Calculated properties

ZrI4 (space group P2/c, #13), +2.4% strain applied along the [100] axis
functional: HSE06
computed VBM–CBM gap: 2.56 eV

AgBiGe2P4 (space group I-4, #82)
functional: PBE
computed VBM–CBM gap: 0.00 eV